compound, space group, case, functional, vacuum work function [eV]
Y₄RuPt₃(110), #123, 4.8 Å slab, DFT-HSE06, 2.9